r2SCAN shifted to the HSE06 gap run on Ba₂CaWN₄ (barium calcium tungsten nitride) in Pbca, #61 finished: static refractive index n(0) = 2.28, optical permittivity ε_opt = 5.18, refractive index at 589 nm = 2.38, long-wavelength Δn = 0.022, birefringence at a wavelength of 589 nm = 0.028, Abbe value = 16
r2SCAN shifted to the HSE06 gap run on NaPdF₃ (sodium palladium fluoride) in P2₁/m, #11 finished: static refractive index n(0) = 1.72, optical permittivity ε_opt = 2.94, refractive index at 589 nm = 1.79, long-wavelength Δn = 0.129, birefringence at a wavelength of 589 nm = 0.197, Abbe value = 10
r2SCAN shifted to the HSE06 gap run on Na₃GaRh₂O₆ (sodium gallium rhodium oxide) in C2/m, #12 finished: static refractive index n(0) = 2.10, optical permittivity ε_opt = 4.43, refractive index at 589 nm = 2.17, long-wavelength Δn = 0.227, birefringence at a wavelength of 589 nm = 0.259, Abbe value = 23
r2SCAN shifted to the HSE06 gap run on TlSb(AsO₄)₂ in P-3, #147 finished: static refractive index n(0) = 1.81, optical permittivity ε_opt = 3.29, refractive index at 589 nm = 1.85, long-wavelength Δn = 0.050, birefringence at a wavelength of 589 nm = 0.056, Abbe value = 32
r2SCAN+rVV10 shifted to the HSE06 gap run on AlOBr in Pca2₁, #29 finished: static refractive index n(0) = 1.73, optical permittivity ε_opt = 3.00, refractive index at 589 nm = 1.76, long-wavelength Δn = 0.115, birefringence at a wavelength of 589 nm = 0.123, Abbe value = 41
r2SCAN+rVV10 shifted to the HSE06 gap run on LiAgIn₂Te₄ (lithium silver indium telluride) in I-42m, #121 finished: static refractive index n(0) = 2.77, optical permittivity ε_opt = 7.65, refractive index at 589 nm = 3.19, long-wavelength Δn = 0.065, birefringence at a wavelength of 589 nm = 0.066, lowest photon energy with direct absorption coefficient α_dir ≥ 1 μm⁻¹ = 1.35 eV
r2SCAN+rVV10 shifted to the HSE06 gap run on Sr4OBr6 in P63mc finished: static refractive index n(0) = 1.84, optical permittivity ε_opt = 3.37, refractive index at 589 nm = 1.87, long-wavelength Δn = 0.007, birefringence at a wavelength of 589 nm = 0.007, Abbe value = 37
r2SCAN+U shifted to the HSE06 gap run on NiTiF₆ (nickel titanium fluoride) in R-3, #148 finished: static refractive index n(0) = 1.61, optical permittivity ε_opt = 2.61, refractive index at 589 nm = 1.64, long-wavelength Δn = 0.009, birefringence at a wavelength of 589 nm = 0.010, Abbe value = 35
r2SCAN shifted to the HSE06 gap run on Sr₄CrN₄ (strontium chromium nitride) in Pnma, #62 finished: static refractive index n(0) = 2.36, optical permittivity ε_opt = 5.58, refractive index at 589 nm = 2.63, long-wavelength Δn = 0.039, birefringence at a wavelength of 589 nm = 0.085, lowest photon energy with direct absorption coefficient α_dir ≥ 1 μm⁻¹ = 2.41 eV
r2SCAN shifted to the HSE06 gap run on LiPoO₂Br in P2₁/m, #11 finished: static refractive index n(0) = 2.12, optical permittivity ε_opt = 4.49, refractive index at 589 nm = 2.20, long-wavelength Δn = 0.094, birefringence at a wavelength of 589 nm = 0.114, Abbe value = 19
r2SCAN+rVV10 shifted to the HSE06 gap run on C₂HO₂Cl₃ in P2₁/c, #14 finished: static refractive index n(0) = 1.65, optical permittivity ε_opt = 2.73, refractive index at 589 nm = 1.67, long-wavelength Δn = 0.110, birefringence at a wavelength of 589 nm = 0.116, Abbe value = 49
r2SCAN+rVV10 shifted to the HSE06 gap run on Tl₂Tm₂PaSe₆ (thallium thulium protactinium selenide) in C2/m, #12 finished: static refractive index n(0) = 2.43, optical permittivity ε_opt = 5.89, refractive index at 589 nm = 2.60, long-wavelength Δn = 0.037, birefringence at a wavelength of 589 nm = 0.110, lowest photon energy with direct absorption coefficient α_dir ≥ 1 μm⁻¹ = 2.23 eV
r2SCAN shifted to the HSE06 gap run on MoFeGe (molybdenum iron germanide) in F-43m, #216 finished: static refractive index n(0) = 5.25, optical permittivity ε_opt = 27.6, refractive index at 589 nm = 8.51, lowest photon energy with direct absorption coefficient α_dir ≥ 1 μm⁻¹ = 1.33 eV, calculated onset energy in excess of the band gap E_g = 0.78 eV, lowest photon energy with direct absorption coefficient α_dir ≥ 10 μm⁻¹ = 1.69 eV
r2SCAN shifted to the HSE06 gap run on Ba₂CePoO₆ in R-3, #148 finished: static refractive index n(0) = 2.22, optical permittivity ε_opt = 4.93, refractive index at 589 nm = 2.33, long-wavelength Δn = 0.032, birefringence at a wavelength of 589 nm = 0.031, Abbe value = 13
r2SCAN+rVV10 shifted to the HSE06 gap run on Li₂TeBr₆ in P-31m, #162 finished: static refractive index n(0) = 2.35, optical permittivity ε_opt = 5.52, refractive index at 589 nm = 2.60, long-wavelength Δn = 0.066, birefringence at a wavelength of 589 nm = 0.084, Abbe value = 5.6
r2SCAN+rVV10 shifted to the HSE06 gap run on Rb3CaPb2Cl9 in P-3m1 finished: static refractive index n(0) = 1.77, optical permittivity ε_opt = 3.13, refractive index at 589 nm = 1.82, long-wavelength Δn = 0.007, birefringence at a wavelength of 589 nm = 0.008, Abbe value = 22
r2SCAN shifted to the HSE06 gap run on Hf3Pd3Sb4 in I-43d finished: static refractive index n(0) = 5.01, optical permittivity ε_opt = 25.1, refractive index at 589 nm = 5.06, lowest photon energy with direct absorption coefficient α_dir ≥ 1 μm⁻¹ = 1.29 eV, calculated onset energy in excess of the band gap E_g = 0.32 eV, lowest photon energy with direct absorption coefficient α_dir ≥ 10 μm⁻¹ = 1.40 eV
r2SCAN shifted to the HSE06 gap run on CsKReF₆ (cesium potassium rhenium fluoride) in P-31c, #163 finished: static refractive index n(0) = 1.43, optical permittivity ε_opt = 2.04, refractive index at 589 nm = 1.44, long-wavelength Δn = 0.009, birefringence at a wavelength of 589 nm = 0.010, Abbe value = 70
r2SCAN shifted to the HSE06 gap run on Ca₃Ce₂TiP₆ (calcium cerium titanium phosphide) in C2/m, #12 finished: static refractive index n(0) = 3.88, optical permittivity ε_opt = 15.0, refractive index at 589 nm = 3.51, long-wavelength Δn = 0.518, birefringence at a wavelength of 589 nm = 0.482, lowest photon energy with direct absorption coefficient α_dir ≥ 1 μm⁻¹ = 1.26 eV
r2SCAN+U+rVV10 shifted to the HSE06 gap run on MnAu₂F₈ (manganese gold fluoride) in P-1, #2 finished: static refractive index n(0) = 2.30, optical permittivity ε_opt = 5.27, long-wavelength Δn = 1.358, birefringence at a wavelength of 589 nm = 1.199, lowest photon energy with direct absorption coefficient α_dir ≥ 1 μm⁻¹ = 1.30 eV, calculated onset energy in excess of the band gap E_g = 0.00 eV
r2SCAN+rVV10 shifted to the HSE06 gap run on Ac₂NSBr in C2/m, #12 finished: static refractive index n(0) = 2.25, optical permittivity ε_opt = 5.08, refractive index at 589 nm = 2.36, long-wavelength Δn = 0.094, birefringence at a wavelength of 589 nm = 0.133, lowest photon energy with direct absorption coefficient α_dir ≥ 1 μm⁻¹ = 2.99 eV
r2SCAN+rVV10 shifted to the HSE06 gap run on Ba₉La₂S₁₂ (barium lanthanum sulfide) in C2/m, #12 finished: static refractive index n(0) = 2.14, optical permittivity ε_opt = 4.58, refractive index at 589 nm = 2.24, long-wavelength Δn = 0.007, birefringence at a wavelength of 589 nm = 0.010, Abbe value = 14
r2SCAN+rVV10 shifted to the HSE06 gap run on C36H28N2NiO2 in P-1 finished: static refractive index n(0) = 1.93, optical permittivity ε_opt = 3.71, refractive index at 589 nm = 2.05, long-wavelength Δn = 0.519, birefringence at a wavelength of 589 nm = 0.671, lowest photon energy with direct absorption coefficient α_dir ≥ 1 μm⁻¹ = 2.68 eV
r2SCAN+rVV10 shifted to the HSE06 gap run on C₆H₄BrNO in P2₁/c, #14 finished: static refractive index n(0) = 1.82, optical permittivity ε_opt = 3.30, refractive index at 589 nm = 1.87, long-wavelength Δn = 0.485, birefringence at a wavelength of 589 nm = 0.539, Abbe value = 21
r2SCAN+rVV10 shifted to the HSE06 gap run on Rb3Pb2I2Br5 in I4/mmm finished: static refractive index n(0) = 2.01, optical permittivity ε_opt = 4.04, refractive index at 589 nm = 2.17, long-wavelength Δn = 0.027, birefringence at a wavelength of 589 nm = 0.010, lowest photon energy with direct absorption coefficient α_dir ≥ 1 μm⁻¹ = 2.51 eV
r2SCAN+rVV10 shifted to the HSE06 gap run on RbBeCl₃ (rubidium beryllium chloride) in Cmc2₁, #36 finished: static refractive index n(0) = 1.65, optical permittivity ε_opt = 2.71, refractive index at 589 nm = 1.66, long-wavelength Δn = 0.015, birefringence at a wavelength of 589 nm = 0.016, Abbe value = 56
r2SCAN shifted to the HSE06 gap run on SrMgOsO₆ (strontium magnesium osmium oxide) in P312, #149 finished: static refractive index n(0) = 2.35, optical permittivity ε_opt = 5.50, refractive index at 589 nm = 2.62, long-wavelength Δn = 0.018, birefringence at a wavelength of 589 nm = 0.013, lowest photon energy with direct absorption coefficient α_dir ≥ 1 μm⁻¹ = 2.67 eV
r2SCAN shifted to the HSE06 gap run on Sr4CaAu2O8 in I4/mmm finished: static refractive index n(0) = 2.09, optical permittivity ε_opt = 4.37, refractive index at 589 nm = 2.16, long-wavelength Δn = 0.225, birefringence at a wavelength of 589 nm = 0.264, Abbe value = 23
r2SCAN shifted to the HSE06 gap run on K₃Ra₂AmO₆ (potassium radium americium oxide) in C2/m, #12 finished: static refractive index n(0) = 1.88, optical permittivity ε_opt = 3.54, refractive index at 589 nm = 1.94, long-wavelength Δn = 0.067, birefringence at a wavelength of 589 nm = 0.086, lowest photon energy with direct absorption coefficient α_dir ≥ 1 μm⁻¹ = 2.64 eV
r2SCAN shifted to the HSE06 gap run on Li₂HgRhF₈ (lithium mercury rhodium fluoride) in Cmmm, #65 finished: static refractive index n(0) = 1.70, optical permittivity ε_opt = 2.90, refractive index at 589 nm = 1.72, long-wavelength Δn = 0.158, birefringence at a wavelength of 589 nm = 0.383, lowest photon energy with direct absorption coefficient α_dir ≥ 1 μm⁻¹ = 2.03 eV
r2SCAN shifted to the HSE06 gap + SOC run on Na₂BaPbBr₆ (sodium barium lead bromide) in R3, #146 finished: static refractive index n(0) = 1.88, optical permittivity ε_opt = 3.53, refractive index at 589 nm = 1.95, long-wavelength Δn = 0.029, birefringence at a wavelength of 589 nm = 0.034, Abbe value = 17
r2SCAN shifted to the HSE06 gap run on Li₂PtF₆ (lithium platinum fluoride) in P4₂/mnm, #136 finished: static refractive index n(0) = 1.64, optical permittivity ε_opt = 2.68, refractive index at 589 nm = 1.66, long-wavelength Δn = 0.062, birefringence at a wavelength of 589 nm = 0.066, Abbe value = 46; vs measured: refractive index 1.566 (single crystal, least principal value)